Simulation summary

FeB4 (Pnnm); r²SCAN (remark: the magnetic order is undecided); max. atomic moment: 0.14 μB; magnetization: 0.06 T; unsigned degree of spin polarisation at EF: 58 %; energy of the lowest non-ferromagnetic order relative to the ferromagnetic state: 2 meV per magnetic atom
monoclinic TbTiO3F (C2/m), (100) slab; r²SCAN (remark: 4f levels left out); ionization energy: 7.78 eV
Sc5SbTe5 (Cm); r²SCAN; magnetization M: 0.00 μ_B/atom
MgCoZn (Imma), (101) surface; r²SCAN; E_surf: 1.48 J m⁻²
rhombohedral ErNi3Al9 (R32), (10-17) slab, no spin; r²SCAN; E_surf: 1.83 J m⁻²
tetragonal ordered Ga0.5Al0.5Sb (P-4m2); r2SCAN+rVV10; phononic thermal conductivity κph parallel to the crystallographic a axis at 300 K from the BTE at the r2SCAN level: 43.34 W/(m K); b-axis lattice thermal conductivity at 300 K from the Boltzmann transport equation with r2SCAN: 43.34 W/(m K); phonon thermal conductivity along the c axis at 300 K from r2SCAN Boltzmann transport calculations: 38.91 W/(m K); phonon mean-free-path at a normalised accumulated thermal conductivity of 0.5 at 300 K (Peierls–Boltzmann equation, r²SCAN): 1089.8 nm; average LTC at 300 K excluding isotope scattering, from r2SCAN Boltzmann transport calculations: 42.79 W/(m K); τ_4ph⁻¹/τ_tot⁻¹ for heat-carrying modes (r2SCAN-BTE, T = 300 K): 21.0 %
BeGeP2 (I-42d); HSE; calculated lowest direct bandgap: 1.92 eV; bandgap calculated with spin–orbit coupling (SOC): 1.58 eV
Mn3(AsO4)2 (P21/c); r2SCAN+U; bulk modulus K: 80 GPa
spinel tin nitride (Fd-3m), (100) slab; r²SCAN; E_surf: 1.86 J m⁻²
pyrite-type nickel diarsenide, (211) slab, no spin; r²SCAN; E_surf: 1.12 J m⁻²
tetragonal Pd5SnSe2 (I4/mmm); r2SCAN+rVV10; width of the hyperbolic energy window: 0.00 eV; CIE 1976 a,b chroma: 2; L* value: 82; a*: 0.00; colour coordinate b*: -2; minimum plasma frequency over polarization directions: 1.90 eV
Mg4CuIn (I422); r²SCAN; V/N: 20.7 Å^3/atom